Calculated properties

With SevenNet-l3i5 (machine-learned potential), we obtain for NbSi3C4 (R3m) a ΔHf of -0.09 eV/atom.
Calculations on Ir3Te2 (R32) with GGA-PBEsol (remark: without LO-TO splitting) yield a highest-frequency Γ mode without LO–TO splitting of 206 1/cm.
Calculations on Ba2InBi5 (I4mm) with HSE yield an atomic volume of 34.1 A^3/atom.
With GGA-PBEsol, we obtain for Cu7Si2 (P-3m1) (at 12 GPa) a density of electronic states g(E) within roughly 0.2 eV on either side of the Fermi level of 0.228 states/eV per atom.